Computed values

| formula | system | functional | remark | result |
|---|---|---|---|---|
| amorphous InGaZnO4 with a low mass density of 5.53 g cm⁻³ | O atom (bonded to 3 Ga; 2.76 Å from the defect) at an O vacancy (charge 0; the missing O was bonded to 1 In and 2 Ga; nearest metals Ga at 1.6 Å, In at 1.7 Å, Ga at 2.5 Å, Zn at 3.0 Å and Ga at 3.5 Å) | r2SCAN | such values missed their lab check; a learned potential made the glass | quadrupole coupling C_Q of ¹⁷O 5.02 MHz; field-gradient asymmetry η 0.08 |
| reaction Rh(C2H4)2(Cp)* → Rh(cyclo[CCHCHCHCH])(C2H4)2* + H* on Rh(111) precovered with 5.1 O per nm² | supercell area of 1.57 nm² | harmonic transition-state theory on optB88-vdW//rev-vdW-DF2 | the same calculation in rev-vdW-DF2 missed its lab check on clean surfaces' barriers; may be too fast, as any rise to the separated fragments isn't counted | log10 of the forward rate constant in s⁻¹ (200 °C) 8.7; log10 of the forward rate constant in s⁻¹ (300 °C) 9.4; log10 of the forward rate constant in s⁻¹ (400 °C) 9.8 |
| amorphous In-Ga-Zn oxide (In:Ga:Zn = 4:1:1) | O atom (bonded to 2 In and 1 Ga; 1.66 Å from the defect) at interstitial H (charge +1; as a hydroxyl; nearest metals In at 2.7 Å, In at 2.8 Å, In at 2.9 Å, In at 3.0 Å and In at 3.1 Å) | LAK on r²SCAN geometries | such values missed their lab check; a learned potential made the glass; includes a lasting rearrangement of the glass | quadrupole coupling C_Q of ¹⁷O 2.69 MHz |
| gas-phase reaction Co(allyl)(CO)3 → Co(CO)3 + allyl | - | PBE0-D3(BJ) | - | shortest Co-C distance to the leaving ligand in the reactant 1.987 Å; longest Co-C distance to the leaving ligand in the reactant 2.070 Å; total Wiberg-Mayer bond order to the leaving ligand 1.12; Bader charge on the leaving ligand in the reactant -0.12 e; electronic dissociation energy to unrelaxed fragments 325 kJ/mol |
| OH-terminated amorphous SiO2 (4.1 OH nm⁻²) | HfCl4 adsorbed on a full inhibitor layer of 1,2,4-triazole (bound by triazole + OH* → C2H2N3* + H2O; 3.4 per nm²), surface cell area 1.45 nm² | r²SCAN+rVV10 | one patch of a glass that a learned potential made; the slab has a lower form | shortest distance from the molecule's Hf to an inhibitor's N 2.40 Å; height of the precursor's Hf above the undisturbed layer's top heavy atom 0.6 Å; net Bader charge of the adsorbed molecule -0.09 e |
| amorphous In-Ga-Zn oxide (In:Ga:Zn = 3:1:1) | Ga atom (bonded to 4 O; 3.50 Å from the defect) at an O vacancy holding one H (charge +1; as H on metal; the missing O was bonded to 3 In and 1 Ga; nearest metals Ga at 2.0 Å, In at 2.3 Å, In at 2.4 Å, In at 2.5 Å and In at 2.9 Å) | r2SCAN | not checked against measurements; a learned potential made the glass; without the cell's charged background, about 0.2 eV higher per unit of positive charge; with the core hole its sign may differ | initial-state Ga 1s binding-energy shift (relative to its element's mean in the defect-free film) 0.66 eV; initial-state Ga 1s binding-energy shift (relative to the same atom without the defect) 0.14 eV |
| polar orthorhombic (Pca21) HfO2 with Sc on 6.25% of the cation sites and compensating vacancies on 1.56% of the O sites | (001) film at -3% biaxial strain, one quasi-random Hf30Sc2O63 cell, uniform polarization reversal through the tetragonal structure | r²SCAN+rVV10 | - | volume per cation site (at the transition state) 31.71 Å³; theoretical band gap (at the transition state) 4.52 eV |
| CH3C(CH2)CH3 adsorbed on Al/Sc-terminated Al3Sc(111) | - | rev-vdW-DF2 | - | longest C-C bond length within the adsorbate 1.50 Å |
| HfO2 (amorphous, initially bare) after 2-for-1 substitution of Cl for O at 7.5 O sites per square nanometer | reaction O(surface) + 2 HCl(g) → 2 Cl(surface) + H2O(g), 1.20 nm² supercell | rev-vdW-DF2//r²SCAN+rVV10 | not checked against measurements; a rebuilt layer, which a real surface needn't reach; one patch of a glass that a learned potential made; the slab may be too thin | mean reaction energy (from zero up to this coverage) -0.90 eV; mean reaction energy (from 5.0 per nm² up to this coverage) -0.21 eV |
| bare copper(111) | bis(ethylcyclopentadienyl)ruthenium adsorbed on a full inhibitor layer of pyrrole (bound by pyrrole → C4H4N* + ½ H2; 4.0 per nm²), less one molecule per cell,, surface cell area 1.48 nm² | r²SCAN+rVV10 | - | shortest distance from the molecule's H to the surface's Cu 2.59 Å; height of the precursor's Ru above the undisturbed layer's top heavy atom 0.9 Å; net Bader charge of the adsorbed molecule 0.02 e |
| HCl adsorbed on bare Re(0001) | coverage 0.95 per nm², reacted: split into Cl (on Re) and H (on Re), 1 Cl-H bond opened | rev-vdW-DF2 | the same calculation in r2SCAN+rVV10 missed its lab check; other products may be lower | reactive adsorption energy from the gas (negative if exothermic) -2.35 eV |
| amorphous oxide with a metal composition of In:Ga:Zn = 2:1:2 | In atom (bonded to 6 O; to 5 O without the defect; 3.41 Å from the defect) at interstitial H (charge +1; as a hydroxyl; nearest metals Ga at 2.3 Å, Ga at 2.5 Å, Zn at 2.7 Å, Ga at 3.3 Å and In at 3.3 Å) | LAK on r²SCAN geometries | such values missed their lab check, which had only other elements; a learned potential made the glass; includes a lasting rearrangement of the glass | quadrupole coupling C_Q of ¹¹⁵In -241 MHz |